Calculated properties

compound; symmetry; method; electron effective mass [m0]
monoclinic Sc₃Al₃N₂O₆; C2/m; r2SCAN meta-GGA; 0.87
monoclinic TlK₂InCl₄; P2/m; DFT (PBEsol); 0.47